gaseous Sn(OMe)4, name: tetramethoxotin by PBE0-D3(BJ)//ωB97X-D3(BJ) (remark: not checked against measurements) -> vertical ionization potential 9.61 eV, adiabatic ionization energy (AIE) 9.10 eV, EA_adiab 1.19 eV, vertical electron detachment energy of the anion 2.52 eV
gaseous WOCl2, name: dichlorooxotungsten by B2GP-PLYP-D3(BJ)//ωB97X-D3(BJ) (remark: not checked against measurements; a ground state's spin is unsure) -> vertical ionization potential 8.82 eV, adiabatic ionization energy (AIE) 8.56 eV, vertical electron affinity (VEA) 1.92 eV, EA_adiab 1.98 eV
gaseous ZnMe(vinyl), name: methyl(vinyl)zinc by B2GP-PLYP-D3(BJ)//ωB97X-D3(BJ) (remark: not checked against measurements) -> vertical ionization potential 9.45 eV, adiabatic ionization energy (AIE) 8.93 eV
gaseous FeCl2(CO)4, name: tetracarbonyldichloroiron by ωB97M-V//ωB97X-D3(BJ) (remark: not checked against measurements) -> vertical ionization potential 9.23 eV, adiabatic ionization energy (AIE) 8.96 eV, vertical electron affinity (VEA) 1.25 eV, vertical electron detachment energy of the anion 2.94 eV
gaseous MoF2Cl4, name: tetrachlorodifluoromolybdenum by ωB97M-V//ωB97X-D3(BJ) (remark: not checked against measurements) -> vertical ionization potential 11.41 eV, adiabatic ionization energy (AIE) 10.26 eV
gaseous ZnH(NEt2), name: (diethylamido)hydridozinc by CCSD(T)//ωB97X-D3(BJ) (remark: not checked against measurements) -> vertical ionization potential 7.66 eV, adiabatic ionization energy (AIE) 7.48 eV
gaseous MeSH, name: methanethiol by r2SCAN-D4//ωB97X-D3(BJ) (remark: this method's mean absolute error is over its lab check's limit) -> vertical ionization potential 9.27 eV
gaseous ZnBr2, name: zinc dibromide by B2GP-PLYP-D3(BJ)//ωB97X-D3(BJ) -> vertical ionization potential 10.66 eV
gaseous SnH(CF3), name: hydrido(trifluoromethyl)tin by CCSD(T)//ωB97X-D3(BJ) (remark: not checked against measurements) -> vertical ionization potential 9.60 eV, adiabatic ionization energy (AIE) 9.11 eV, vertical electron affinity (VEA) 1.65 eV, EA_adiab 1.75 eV, vertical electron detachment energy of the anion 1.81 eV
gaseous Ge(O)Me, name: methyloxogermanium by B2GP-PLYP-D3(BJ)//ωB97X-D3(BJ) (remark: not checked against measurements) -> vertical ionization potential 9.36 eV, adiabatic ionization energy (AIE) 7.86 eV, vertical electron affinity (VEA) 1.84 eV, EA_adiab 2.10 eV, vertical electron detachment energy of the anion 2.38 eV
gaseous Hf(NH3), name: amminehafnium by ωB97M-V//ωB97X-D3(BJ) (remark: not checked against measurements) -> vertical ionization potential 5.26 eV, adiabatic ionization energy (AIE) 5.19 eV
gaseous CF2Br, name: bromodifluoromethyl radical by B2GP-PLYP-D3(BJ)//ωB97X-D3(BJ) (remark: not checked against measurements) -> vertical ionization potential 9.74 eV, vertical electron affinity (VEA) 0.70 eV, EA_adiab 2.19 eV, vertical electron detachment energy of the anion 3.67 eV